{"formula": "reaction HCOOH* → COOH* + H* on Ru(0001) precovered with 1.3 DMBD per nm²", "case": "1.59 nm² cell, dmbd: 2,3-dimethylbutadiene", "xc": "harmonic transition-state theory on RPBE//rev-vdW-DF2", "log10 k_fwd (s⁻¹) at 200 °C": 6.9, "log10 k_fwd (s⁻¹) at 300 °C": 7.8, "log10 k_fwd (s⁻¹) at 400 °C": 8.5, "300 °C reverse rate constant per site at unit coverages, log10(k/s⁻¹)": 2.0}
{"formula": "the reaction Rh(acac)(cod)* + O* → Rh(cyclo[CH2CH2CHCHCH2CHCHCH])(acac)* + OH* on Rh(211)", "case": "acac: acetylacetonate, cod: 1,5-cyclooctadiene", "xc": "harmonic transition-state theory on r2SCAN+rVV10//rev-vdW-DF2", "remark": "the same calculation in rev-vdW-DF2 missed its lab check on barriers; the barrier may be far too high, as the path may not begin at the reactant's lowest pose; the slab's lower magnetic state isn't used", "log10 of the forward rate constant in s⁻¹ at 200 °C, per site at unit coverages": -3.5, "log10 of the forward rate constant in s⁻¹ at 300 °C, per site at unit coverages": -0.6, "log10 of the forward rate constant in s⁻¹ at 400 °C, per site at unit coverages": 1.5}